Calculated properties

Task: estimate the HSE06@PBE result for a (100)-oriented surface of tetragonal SnSi₂ [I4̄m2] (4.1 Å slab, dangling bonds saturated with H).
Answer: ionization energy 5.23 eV

Q: What does vdW-DF2 give for a (001)-oriented surface of scheelite-type LuVO₄ [I4₁/a] (5.5-Å-thick slab)?
A: The ionization energy is 7.66 eV.

Task: estimate the RPBE result for a (100)-oriented surface of monoclinic Mg₅ZnO₆ [C2/m] (6.3-Å-thick slab).
Answer: ionization energy 4.72 eV

Q: What does DFT (PBE) give for a (110)-oriented surface of half-Heusler TiCoSb (12.5-Å-thick slab)?
A: The ionization energy is 4.32 eV.